Simulation summary

RPBE run on P at the Rh/SiO2 coincidence phase boundary, (111) plane of Rh against the O-terminated (0001) plane of α-quartz SiO2, areal solute density 1/0.81 nm⁻², commensurate 13:4 surface cells, θ = 13.9°, ε(SiO2) = -1.5%, -1.5% (remark: not checked against measurements; an idealized interface, with no sites tried inside the SiO2; a lower, rearranged form isn't counted) finished: solute binding energy at the most stable site relative to a substitutional site in bulk Rh, negative if bound = -1.38 eV
r²SCAN-D4//PBE0-D3(BJ) run on gas-phase reaction [ZnMe(OiPr)]2 → 2 ZnMe(OiPr) (remark: not checked against measurements) finished: dissociation enthalpy at 298 K = 151.5 kJ/mol
transition-state theory on optB88-vdW//r²SCAN+rVV10 run on wurtzite CoO(0001) with 5.7 bridging OH per nm² (a model of cobalt's native oxide), MoCl5 adsorbed on a full inhibitor layer of aniline (bound by aniline + OH* → C6H6N* + H2O; 3.6 per nm²), 1.40 nm² cell (remark: not checked against measurements; it binds more strongly between the inhibitors; the adsorbed precursor is ionized, so this holds only at about one per cell; this method nearly closes the oxide's gap; with estimated vibrations) finished: kB T² d ln k_des/dT for molecular desorption at 400 °C = 1.68 eV, decadic logarithm of the molecular desorption rate constant in s⁻¹ at 250 °C = 0.0, decadic logarithm of the molecular desorption rate constant in s⁻¹ at 400 °C = 3.7, decadic logarithm of the molecular desorption rate constant in s⁻¹ at 550 °C = 5.9
LAK on r²SCAN geometries run on amorphous phase of In-Ga-Zn-O with 1:3:2 cation stoichiometry, O atom (bonded to 1 Ga and 3 Zn; to 1 In, 1 Ga and 2 Zn without the defect; 3.82 Å from the defect) at interstitial H (charge +1; as a hydroxyl; nearest metals Ga at 2.5 Å, Zn at 2.7 Å, In at 2.8 Å, Ga at 3.4 Å and Ga at 3.4 Å) (remark: such values missed their lab check; a learned potential made the glass) finished: ¹⁷O quadrupole coupling C_Q (eQV_zz/h) = -3.43 MHz
harmonic transition-state theory on optB88-vdW//rev-vdW-DF2 run on reaction Al(acac)(CH3)* → Al(acac)* + CH3* on Mo(321), acac: acetylacetonate (remark: the same calculation in rev-vdW-DF2 missed its lab check on barriers) finished: log10 of the forward rate constant in s⁻¹ at 200 °C = 9.8, log10 of the forward rate constant in s⁻¹ at 300 °C = 10.3, log10 of the forward rate constant in s⁻¹ at 400 °C = 10.6, log10 of the backward rate constant in site⁻¹ s⁻¹ at 300 °C and unit coverages = 5.4
harmonic transition-state theory on RPBE//rev-vdW-DF2 run on reaction Ru(acac)3* → Ru(acac)2* + acac* on Ru(0001) precovered with 1.3 acac per nm², 1.59 nm² cell, acac: acetylacetonate (remark: the barrier may be too high, as the path starts above the reactants' lowest state; any barrier to entering the layer is left out; DFT didn't follow the whole path; may be too fast, as any rise to the separated fragments isn't counted) finished: log10 of the reactive sticking coefficient at 300 °C, neglecting site blocking by the layer = -37.1
HSE run on V_O near the SiO2/4H-SiC interface, polar (0001) and (000-1) faces, 0.7 Å into the amorphous SiO2 from interface 2, the C face, (000-1), of 4H-SiC against SiO2, at a site bonded to 1 C + 1 Si (remark: one site in one model) finished: total spin magnetic moment (q = +1) = 1 μ_B, shortest distance between neighboring atoms across the vacancy, C-Si, charge state +1 = 3.46 Å, largest local magnetic moment by Hirshfeld analysis, on C, charge state +1 = 0.59 μ_B
r²SCAN run on diamond cubic Si, (Pt_{Si} + Ga_{Si}) complex, spin magnetic moments of 0 and 1 μB in charge states +1 and 0, respectively (remark: such values missed their lab check) finished: Franck–Condon relaxation energy in charge state +1 after a vertical transition from charge state 0 = 0.11 eV, electron–phonon coupling strength (Huang–Rhys factor) in charge state +1, from the geometry of charge state 0 = 7.8, 1D effective phonon energy ħΩ, charge +1, +1/0 CCD = 14 meV, Franck–Condon relaxation energy in charge state 0 after a vertical transition from charge state +1 = 0.08 eV, electron–phonon coupling strength (Huang–Rhys factor) in charge state 0, from the geometry of charge state +1 = 6.1, 1D effective phonon energy ħΩ, charge 0, +1/0 CCD = 14 meV
PBEsol ΔSCF on HSE06 geometries run on orthorhombic-phase (100) Hf0.5Zr0.5O2 on top of a-SiO2, Zr atom (bonded to 6 O at 2.04 to 2.25 Å; 2.3 Å from the defect's centre; 1.0 Å into the orthorhombic Hf0.5Zr0.5O2 from the interface) at an O vacancy (charge -1; spin moment 1 μB; 0.3 Å into the orthorhombic Hf0.5Zr0.5O2 from the interface) in a stack (remark: atoms' shifts narrowly missed their lab check; one small model of the interface; the alloy is an ordered stand-in; includes a move of the unpaired electrons, which photoemission may not show) finished: final-state contribution to the Zr 3d core-level shift relative to the average line inside defect-free orthorhombic Hf0.5Zr0.5O2 = -0.66 eV
GGA-PBEsol run on B_Si substitutional defect at the Σ5 (310)[001] symmetric tilt GB in NiSi2 (fluorite), solute concentration at the boundary of 1 atom/0.92 nm² (remark: not checked against measurements; the fracture surfaces are metastable; the cut leaves faces that lie above the crystal's plain ones) finished: change in Griffith work of interfacial separation per solute atom (Rice-Wang, negative if embrittling), solute at the energetically preferred site on either fracture surface = 0.00 eV
PBE0-D3(BJ)//ωB97X-D3(BJ) run on the gas-phase dissociative ionization e⁻ + WCl5(NHMe) → WCl5⁺ + NHMe + 2 e⁻ (remark: not checked against measurements) finished: thermodynamic energy threshold E_thr at 0 K = 10.74 eV
r²SCAN run on InGaZnO4 with an amorphous structure, O atom (bonded to 2 In, 1 Ga and 1 Zn; 3.11 Å from the defect) at an O vacancy holding one H (charge +1; as H on metal; the missing O was bonded to 1 Ga and 3 Zn; nearest metals Zn at 1.8 Å, Zn at 1.9 Å, Zn at 2.6 Å, Ga at 3.0 Å and In at 3.4 Å) (remark: such values missed their lab check; a learned potential made the glass) finished: ¹⁷O quadrupole coupling C_Q (eQV_zz/h) = -2.99 MHz, EFG asymmetry parameter η = 0.55